Q: What does ωB97M-V//PBE0-D3(BJ) give for the gas-phase reaction MgCp(CF3) → MgCp + CF3 (remark: not checked against measurements)?
A: The bond dissociation enthalpy at 298 K is 304.7 kJ/mol, the Gibbs energy of reaction at 298 K and 1 bar is 262 kJ/mol, the Gibbs energy of reaction at 500 K and 1 bar is 231 kJ/mol and the Gibbs energy of reaction at 700 K and 1 bar is 200 kJ/mol.

Q: What does LAK on r2SCAN geometries give for an In atom (bonded to 4 O; to 5 O without the defect; 2.32 Å from the defect) at an O vacancy (charge +2; the missing O was bonded to 2 In and 1 Ga; nearest metals In at 2.1 Å, In at 2.3 Å, Ga at 2.7 Å, Ga at 3.3 Å and Ga at 3.9 Å) in low-density amorphous InGaZnO4 (4.75 g/cm³) (remark: such values missed their lab check, which had only other elements; a learned potential made the glass)?
A: The quadrupole coupling C_Q of ¹¹⁵In is -300 MHz.

Q: What does PBEsol give for F on As's site in zinc-blende GaAs [F-43m] (neutral, F relaxed off the site, like an interstitial beside a vacancy)?
A: The on-site force constant of F (softest direction) is 1.2 eV/Å², the on-site force constant of F (intermediate direction) is 2.3 eV/Å² and the on-site force constant of F (stiffest direction) is 6.3 eV/Å².

Task: estimate the scalar-relativistic ωB97M-V result for a two-atom system of uncharged Si and Ru in free space (lowest electronic state found, head-on collision, vs. center-of-mass energy) (remark: not checked against measurements).
Answer: distance of closest approach (at 1000 eV) 0.525 Å and distance of closest approach (at 3000 eV) 0.3549 Å

Task: estimate the HSE06 on r2SCAN geometries result for an O atom (bonded to 1 Ga and 2 Zn; 2.91 Å from the defect) at an O vacancy holding one H (charge -1; as H on metal; the missing O was bonded to 4 Zn; nearest metals Zn at 1.1 Å, Zn at 1.6 Å, Zn at 2.2 Å, Zn at 3.2 Å and Zn at 3.3 Å) in amorphous In-Ga-Zn oxide (In:Ga:Zn = 1:1:4) (remark: such values missed their lab check; a learned potential made the glass; metals trap two of the electrons, and in HSE06 such forms are almost never as stable as charge +1; includes a lasting rearrangement of the glass).
Answer: quadrupole coupling C_Q of ¹⁷O -4.97 MHz

Task: estimate the r2SCAN+rVV10 result for the removal of one surface atom as AlCl3(g) on Cl adsorbed on clean Al(111), coverage 3.6 nm⁻² (periodic surface cell, 0.83 nm² in area) (remark: not checked against measurements; a rebuilt layer, which a real surface needn't reach; an upper bound).
Answer: removal energy (at the easiest site found, with any ligands taken from the surface) 1.24 eV

Task: estimate the r2SCAN+rVV10 result for a free-standing (100) film of 6 cation layers cut from body-centred tetragonal (P42/mnm) GaN (indexed on a 5.5 × 5.5 × 3.2 Å cell, 2×1 cell, with 2 H2O taken up on each face per 35 Å² cell) (remark: not checked against measurements; sensitive to the arrangement of H).
Answer: magnitude of the difference between its faces' vacuum levels 0.01 eV and change in ionisation energy from the bare film (from the bulk band edge, mean of both faces) -1.31 eV

Q: What does r2SCAN give for hydrogen in an interstitial position (H_i) in gallium phosphide (most stable configuration on the diffusion path) (remark: not checked against measurements)?
A: The relaxation volume (charge -1, Fermi level at the valence band top) is 2.3 Å³ and the relaxation volume (charge -1, Fermi level at the conduction band bottom) is 5.4 Å³.

Task: estimate the PBE0-D3(BJ) result for the gas-phase reaction ZnH(NMe2) → ZnH2 + MeN=CH2.
Answer: magnitude of the transition state's imaginary frequency 698 cm-1, C-H distance in the transition state (breaking bond) 1.647 Å, Zn-N distance in the transition state (breaking bond) 2.068 Å and Zn-H distance in the transition state (forming bond) 1.678 Å

Task: estimate the harmonic transition-state theory on RPBE//rev-vdW-DF2 result for the reaction SiF3I* → SiF3* + I* on Ni/Si-terminated NiSi(010) (axes b < a < c).
Answer: log10 of the backward rate constant in s⁻¹ (300 °C, per site at unit coverages) -0.4 and log10 of the reaction probability per collision from the gas (300 °C) -9.9

Q: What does transition-state theory on rev-vdW-DF2//r2SCAN+rVV10 give for MoO2Cl2 adsorbed on amorphous HfO2 with 6.7 OH per nm² (1.19 nm² cell) (remark: not checked against measurements; one patch of a glass that a learned potential made)?
A: The Arrhenius activation energy of molecular desorption (250 °C) is 1.40 eV, the log10 of the rate constant of molecular desorption in s⁻¹ (150 °C) is 1.6, the log10 of the rate constant of molecular desorption in s⁻¹ (250 °C) is 4.8, the log10 of the rate constant of molecular desorption in s⁻¹ (350 °C) is 7.0 and the log10 of the rate constant of molecular desorption in s⁻¹ (450 °C) is 8.5.

Task: estimate the RPBE on r2SCAN+rVV10 geometries result for lone cadmium atom on a free-standing one-layer 1H-WS2 membrane with one missing S atom in the top face (remark: not checked against measurements; assumes that the spin changes freely).
Answer: barrier to pass through the sheet from where it lands (from above) 6.89 eV and barrier to pass through the sheet from where it lands (from below) 7.53 eV

Q: What does PBEsol on HSE06 geometries give for the vacancy-aluminum pair (Vac_N–Al_Si) in beta-silicon nitride (charge +1, spin 1/2, on the N site with 3 Si at a mean 1.73 Å, about Cs symmetry, nucleus: Al with 3 N at 1.77 Å, part of the defect, 3.46 Å from the atom with the most spin) (remark: this charge is never the stable one)?
A: The quadrupole coupling eQVzz/h of ²⁷Al is 29.0 MHz and the net spin on the atom (in its Voronoi cell) is 0.085 electrons.

Task: estimate the PBE0-D3(BJ)//ωB97X-D3(BJ) result for the gas-phase ligand exchange Ir(hfac)(CO)2 + AlH3 → IrH(CO)2 + AlH2(hfac) (hfac: hexafluoroacetylacetonate) (remark: not checked against measurements).
Answer: transition-state enthalpy at 298 K (relative to the separated reactants, singlet path, step 1 of 2) -26.3 kJ/mol

Task: estimate the transition-state theory on rev-vdW-DF2//r2SCAN+rVV10 (no better than guessing on published processes) result for the initial uptake of tricarbonyl(trimethylenemethane)ruthenium after the inhibitor aniline (100 Pa; a full layer wherever it stays) on bare Ru(0001) versus amorphous Si2N2O with 1.7 NH2, 3.4 OH and 3.4 NH per nm² (precursor pressure of 10 Pa) (remark: this method missed its lab check on sticking probabilities; first steps on ideal surfaces, not a film's selectivity; one patch of a glass that a learned potential made; the limits are for a further step that takes 1 s or no time; the slab has a lower form; this approach missed its lab check on selectivity; uptake on Ru(0001) may be too high).
Answer: lower limit of log10 of the uptake rate on Ru(0001) over that on Si2N2O (150 °C) 10.3, lower limit of log10 of the uptake rate on Ru(0001) over that on Si2N2O (250 °C) 9.3, lower limit of log10 of the uptake rate on Ru(0001) over that on Si2N2O (350 °C) 8.5, upper limit of log10 of the uptake rate on Ru(0001) over that on Si2N2O (150 °C) 15.0, upper limit of log10 of the uptake rate on Ru(0001) over that on Si2N2O (250 °C) 14.7 and upper limit of log10 of the uptake rate on Ru(0001) over that on Si2N2O (350 °C) 13.0

Task: estimate the transition-state theory on r2SCAN+rVV10 result for the reaction Ru(tmm)(CO)3 → Ru(tmm)(CO)2* + CO (Ru(tmm)(CO)3 = tricarbonyl(trimethylenemethane)ruthenium) at a full inhibitor layer of aniline (bound by aniline + OH* → C6H6N* + H2O; 2.7 per nm²) on amorphous TiO2 with 4.1 OH per nm² (1.46 nm² cell, gas at 10 Pa) (remark: not checked against measurements; from a constrained structure, not a true saddle; one patch of a glass that a learned potential made; with estimated vibrations).
Answer: log10 of the net rate per site in s⁻¹, ignoring competing reactions (150 °C) -10.7, log10 of the net rate per site in s⁻¹, ignoring competing reactions (250 °C) -8.9 and log10 of the net rate per site in s⁻¹, ignoring competing reactions (350 °C) -7.6

Task: estimate the optB88-vdW//rev-vdW-DF2 result for NO adsorbed on Rh(111) (remark: the same calculation in rev-vdW-DF2 missed its lab check).
Answer: adsorption energy (negative if bound) -2.60 eV and formation energy (against NH3(g), H2O(g) and H2(g)) 1.49 eV

Q: What does RPBE//r2SCAN+rVV10 give for the etch step (*O)3Si(OH) + HF(g) → (*O)3SiF + H2O(g) (HF replacing OH, with a neighbouring group of the surface as the proton's relay) on α-cristobalite SiO2(101) with a single-silanol density of 4.9 × 10^14 cm⁻² (periodic surface cell, 1.63 nm² in area) (remark: r2SCAN+rVV10 missed its lab check on barriers)?
A: The activation barrier (from the adsorbed state) is 2.16 eV, the transition-state energy (relative to the separated reactants) is 1.76 eV and the reverse barrier (from the adsorbed products) is 2.12 eV.

Q: What does r2SCAN+rVV10 give for the reaction HfI4 → HfI3* + I* on hydroxylated monoclinic ZrO2(-111) facet bearing 4.5 bridging OH groups per square nanometer (1.33 nm² of surface per supercell)?
A: The Bader charge of the reacting Zr atom at the transition state is 2.63 e, the Bader charge of the reacting O atom at the transition state is -1.30 e, the Bader charge of the reacting Hf atom at the transition state is 2.32 e and the Bader charge of the reacting I atom at the transition state is -0.68 e.

Task: estimate the r2SCAN on HSE06 geometries result for a divacancy (V2) (Vac_Ge–Vac_Ge) in germanium (at the measured lattice, charge -3, spin 1/2, about C1 symmetry, nucleus: Ge with 4 Ge at 2.46 to 2.52 Å, 5.63 Å from the atom with the most spin) (remark: probably depends on the cell's size; sensitive to the k-mesh; rough, as it's sensitive to the k-mesh; the isotropic part lacks core polarization).
Answer: isotropic ⁷³Ge hyperfine coupling a -21.4 MHz and axial ⁷³Ge hyperfine coupling b (A∥ = a + 2b) -1.64 MHz

Task: estimate the a collision-limit estimate on ωB97M(2)//PBE0-D3(BJ) result for the gas-phase reaction Cr(vtms)(CO)5 → Cr(vtms)(CO)4 + CO (vtms: vinyltrimethylsilane) (remark: not checked against measurements).
Answer: log10 of an upper bound on the high-pressure rate constant in s⁻¹ (200 °C) 3.4, log10 of an upper bound on the high-pressure rate constant in s⁻¹ (300 °C) 5.9 and log10 of an upper bound on the high-pressure rate constant in s⁻¹ (400 °C) 7.6

Q: What does HSE06 give for N on O's site in amorphous In-Ga-Zn oxide (In:Ga:Zn = 3:1:2) (at an O site originally bonded to In at 2.08 Å, In at 2.16 Å, In at 2.20 Å, In at 2.28 Å, Fermi level at the conduction band minimum, against ½N2 and ½O2) (remark: a learned potential made the glass; not checked against measurements, and a related check on crystals missed; a single hole may be bound too weakly; one site in one model)?
A: The formation energy (charge 0) is 4.89 eV.

Task: estimate the RPBE on rescaled r2SCAN geometries result for cleavage along the (310) plane of copper [Fm-3m] (interlayer spacing 0.56 Å at the cleavage plane) (remark: not checked against measurements).
Answer: relaxed work of separation (both faces together, in the 1×1 cell) 2.73 J/m², rigid work of separation (both faces together, unrelaxed) 2.81 J/m² and peak traction (in rigid separation, estimated at r2SCAN's peak opening) 18.0 GPa

Q: What does harmonic transition-state theory on r2SCAN+rVV10//rev-vdW-DF2 give for the reaction Ru(EtCp)(dmpd)* → Ru(EtCp)* + dmpd* on Ru(10-15) (dmpd: 2,4-dimethylpentadienyl) (remark: the same calculation in rev-vdW-DF2 missed its lab check on barriers; the barrier may be far too high, as the path may not begin at the reactant's lowest pose)?
A: The log10 of the forward rate constant in s⁻¹ (200 °C) is 6.8, the log10 of the forward rate constant in s⁻¹ (300 °C) is 7.8, the log10 of the forward rate constant in s⁻¹ (400 °C) is 8.5, the log10 of the backward rate constant in s⁻¹ (300 °C, per site at unit coverages) is -15.5 and the log10 of the reaction probability per collision from the gas (300 °C) is 0.0.